TlCuZrN₂ (space group P4̄m2) by HSEsol -> calculated energy gap between occupied and unoccupied states 0.139 eV